When the reaction O-SiI3* + H2O → O-SiI2(OH)* + HI (co-reactant's ligand exchange; following O-H* + SiI4 → O-SiI3* + HI; the grafted Si is bonded to one O of the surface) on (101) face of α-cristobalite (SiO2) bearing 4.9 single silanols (≡Si–OH) per square nanometre (simulation box cross-sectional area: 1.63 nm2) is calculated with HSE06-D3(BJ)//r2SCAN+rVV10 with a CCSD(T) cluster correction (remark: not checked against measurements), the reactant adsorption energy (negative if bound) is -0.72 eV, the E(separated products) − E(separated reactants) is -0.41 eV, the ΔE (separated reactants → adsorbed products, before desorption) is -0.92 eV and the energy required to desorb the gaseous product is 0.50 eV.